[PBE+D3(BJ)] Sn3GeSe8 (P-3m1): formation energy from the elements = -0.3 eV/atom